Simulation summary

gaseous Si(OH)(OEt), name: ethoxo(hydroxo)silicon by G0W0@ωB97X-D3(BJ)//ωB97X-D3(BJ) (remark: not checked against measurements) -> binding energy of the occupied level numbered 12 from the HOMO, degenerate sets counted once 20.9 eV, binding energy of the occupied level numbered 13 from the HOMO, degenerate sets counted once 24.3 eV, binding energy of the occupied level numbered 14 from the HOMO, degenerate sets counted once 31.3 eV